Simulation summary

We ran DFT-r2SCAN on the (131) surface of MgHf5N6 (C2/m) (slab: large) and found that its r²SCAN ΔE$_{ads}$(H) is -0.69 eV. We ran DFT-r2SCAN on tetragonal Zr$_{6}$CN$_{2}$ (P4$_{2}$/mnm) (slab: large) (remark: −1.55 eV and −1.24 eV on other faces) and found that its r²SCAN ΔE$_{ads}$(H) is -1.10 eV. We ran DFT-r2SCAN on the (100) facet of tetragonal dititanium carbide (Ti$_{2}$C) (I4$_{1}$/amd) and found that its r²SCAN ΔE$_{ads}$(H) is -1.081 eV. When tetragonal Al$_{2}$Pd$_{5}$Np (001) (I4/mmm) is calculated with DFT-r2SCAN, the r²SCAN ΔE$_{ads}$(H) is -0.90 eV. We ran DFT-r2SCAN on the (010) surface of Cu2MnGeSe4 (Pmn21) and found that its r²SCAN ΔE$_{ads}$(H) is 1.01 eV, its r²SCAN ΔE$_{ads}$(N) is 2.40 eV and its r2SCAN adsorption energy of H relative to that of N is -1.39 eV. We ran DFT-r2SCAN on cubic AgCu$_{4}$Tb (111) (F$\bar{4}$3m) (slab: large) and found that its r²SCAN ΔE$_{ads}$(H) is -0.59 eV, its r²SCAN ΔE$_{ads}$(S) is -2.90 eV and its r2SCAN adsorption energy of H relative to that of S is 2.31 eV. When rhombohedral TaZrC$_{2}$ (10$\bar{1}$4) (R$\bar{3}$m) is calculated with DFT-r2SCAN, the r²SCAN ΔE$_{ads}$(H) is -0.02 eV, the r²SCAN adsorption energy of OH is -0.659 eV and the r²SCAN adsorption energy difference ΔE_H − ΔE_OH is 0.64 eV. We ran DFT-r2SCAN on the (010) facet of orthorhombic strontium molybdate(IV) (SrMoO$_{3}$) (Pnma) and found that its r²SCAN ΔE$_{ads}$(H) is -0.25 eV, its r²SCAN adsorption energy of CH$_{3}$ is 0.17 eV and its r²SCAN adsorption energy difference ΔE_H − ΔE_CH$_{3}$ is -0.42 eV. We ran DFT-r2SCAN on the (110) surface of GdNi2Sn (Fm-3m) (slab: large) and found that its r²SCAN ΔE$_{ads}$(H) is -0.828 eV. We ran DFT-r2SCAN on rhombohedral Pd$_{3}$Rh$_{2}$ (0001) (R$\bar{3}$m) and found that its r²SCAN ΔE$_{ads}$(H) is -0.57 eV, its r²SCAN ΔE$_{ads}$(S) is -1.557 eV and its r2SCAN adsorption energy of H relative to that of S is 0.98 eV. When the (001) surface of Mn6CuGeN2 (P4/mmm) (slab: large) is calculated with DFT-r2SCAN, the r²SCAN ΔE$_{ads}$(H) is -0.34 eV, the r²SCAN ΔE$_{ads}$(N) is -1.40 eV and the r2SCAN adsorption energy of H relative to that of N is 1.07 eV. We ran DFT-r2SCAN on D019 Co$_{3}$W (0001) and found that its r²SCAN ΔE$_{ads}$(H) is -0.87 eV, its r²SCAN ΔE$_{ads}$(N) is -1.15 eV and its r2SCAN adsorption energy of H relative to that of N is 0.288 eV. We ran DFT-r2SCAN on cubic Ga$_{2}$NiCo (110) (Fm$\bar{3}$m) (slab: large) and found that its r²SCAN ΔE$_{ads}$(H) is -0.20 eV, its r²SCAN adsorption energy of CO is -1.737 eV and its r²SCAN adsorption energy difference ΔE_H − ΔE_CO is 1.53 eV. When monoclinic Zr$_{5}$BN$_{4}$ (C2/m) (slab: large) is calculated with DFT-r2SCAN, the r²SCAN ΔE$_{ads}$(H) is -0.50 eV, the r²SCAN adsorption energy of OH is -1.696 eV and the r²SCAN adsorption energy difference ΔE_H − ΔE_OH is 1.20 eV. We ran DFT-r2SCAN on cubic CdCo$_{3}$N (100) (Pm$\bar{3}$m) and found that its r²SCAN ΔE$_{ads}$(H) is -0.50 eV, its r²SCAN ΔE$_{ads}$(S) is -2.194 eV and its r2SCAN adsorption energy of H relative to that of S is 1.70 eV. When C15 Co$_{2}$Zr (100) (Fd$\bar{3}$m) is calculated with DFT-r2SCAN, the r²SCAN ΔE$_{ads}$(H) is -0.76 eV, the r²SCAN ΔE$_{ads}$(S) is -3.17 eV and the r2SCAN adsorption energy of H relative to that of S is 2.40 eV.